Simulation summary

A neutral nickel vacancy (VNi) in a sheet of nickel oxide (NiO$_2$) (in-plane strain ε$_{xx}$ = ε$_{yy}$ = -1.5%, 36 atoms per cell) was studied in PBEsol+U, where its conduction band minimum below the vacuum level equals 8.1 eV.

Within GGA-PBE, a sheet of ScBiSSeTe (remark: doubtful) is found to have a conduction band minimum below the vacuum level of 4.9 eV.

Within rev-vdW-DF2, a free-standing 2D crystal of PtSnS$_2$Se$_2$ (P2/m, No. 10) (1 ML) is found to have a conduction band minimum below the vacuum level of 5.0 eV.

A free-standing 2D crystal of alpha-SnO (1 ML) was studied in LDA, where its conduction band minimum below the vacuum level equals 2.5 eV. Experimentally, SnO (P4/nmm) has an electron affinity of 3.8 eV (printed film about 4 nm thick, UPS).

A free-standing 2D crystal of gallium sulfide (GaS) was studied in GGA-PBE, where its conduction band minimum below the vacuum level equals 3.9 eV.

The (10$\bar{1}$0) surface of 2H-AlN (film 5.4 angstroms in thickness) was studied in PW91, where its conduction band minimum below the vacuum level equals 3.2 eV. When AlN (P63mc) is measured, the electron affinity is 1.9 eV.

Within LDA, a neutral S-on-Se antisite in a sheet of HfSSe (36-atom cell) is found to have a conduction band minimum below the vacuum level of 5.4 eV.

Within HSE06@PBE, the (100) surface of Ge$_2$Si (Imma, No. 74) (H-terminated 4.0 Å slab) is found to have a conduction band minimum below the vacuum level of 2.5 eV.

Within MS2, the (11-20) surface of BAlAsBi (R3m) (7.9 Å film) is found to have a conduction band minimum below the vacuum level of 4.1 eV.

Within r²SCAN, the (10$\bar{1}$0) surface of wurtzite CdO (film 15.7 angstroms in thickness) is found to have a conduction band minimum below the vacuum level of 5.3 eV.

Within PBE+D3(BJ), a sheet of InGaSe2 (P63mc) (3 layers) (remark: doubtful) is found to have a conduction band minimum below the vacuum level of 4.9 eV.

A free-standing 2D crystal of In$_2$SeS (P$\bar{3}$m1, No. 164) (1 ML) was studied in PBEsol+D3 (remark: doubtful), where its conduction band minimum below the vacuum level equals 4.4 eV.

A free-standing 2D crystal of Ga$_2$TeSe (P$\bar{3}$m1, No. 164) (thickness of 3 layers) was studied in LAK (remark: doubtful), where its conduction band minimum below the vacuum level equals 3.7 eV.

Within revPBE, the (11-20) surface of Hf2N2S (P63/mmc) (7.1 Å film) is found to have a conduction band minimum below the vacuum level of 4.0 eV.

Within PW91, the (100) surface of HfGeO$_4$ (Cmmm, No. 65) (film 6.6 angstroms in thickness) is found to have a conduction band minimum below the vacuum level of 6.5 eV.

The (11$\bar{2}$0) surface of indium gallium arsenide (In$_2$GaAs$_3$) (P3m1, No. 156) (film 6.3 angstroms in thickness) was studied in r²SCAN, where its conduction band minimum below the vacuum level equals 4.6 eV.